{"compound": "Cl-terminated Si(001)-(2×1)", "system": "band of the antisymmetric deformation of GeH3 bonded to Ge (2 modes per cell) at the reacting site after the step GeH4(g) + Cl* → GeH3* + HCl(g) (at a surface Ge atom next to Si), cell area 2.4 nm²", "method": "PBEsol", "remark": "the product may have lower forms", "intensity-weighted band center in the harmonic approximation [cm⁻¹]": 830}